crystal; case; functional; remark; result
MoF adsorbed on Mo(321) precovered with 5.4 F per nm²; 1.11 nm² cell; optB88-vdW//rev-vdW-DF2; "the same calculation in rev-vdW-DF2 missed its lab check on clean surfaces; the layer rearranges into a higher form than its reference, and a lower one may exist"; "formation energy E_f with respect to solid molybdenum and gaseous HF and H2 -0.62 eV; adsorption energy penalty vs. the clean surface (positive = weaker binding) 0.67 eV"
nitrogen-on-oxygen substitutional defect in InGaZnO4 (amorphous, low density, 5.53 g/cm³); Fermi level at the conduction band edge, reference states ½N2 and ½O2, oxygen site with original nearest neighbors Ga (1.88 Å) and Zn (1.96, 2.03, 2.12 Å); DFT-HSE06; "a learned potential made the glass; not checked against measurements, and a related check on crystals missed; a single hole may be bound too weakly; one site in one model; includes a lasting rearrangement of the glass"; formation energy of the defect in the 0 charge state 4.63 eV
Rh(cod)Cp adsorbed on Rh(211); cod: 1,5-cyclooctadiene; RPBE//rev-vdW-DF2; the same calculation in rev-vdW-DF2 missed its lab check; "formation energy (against Rh(cod)Cp(g)) 0.18 eV; formation energy E_f with respect to solid rhodium and gaseous CH4 and H2 16.02 eV"
AlH3F adsorbed on the Ru(0001) surface; -; optB88-vdW//rev-vdW-DF2; the same calculation in rev-vdW-DF2 missed its lab check; formation energy E_f with respect to solid aluminum and gaseous HF and H2 -4.61 eV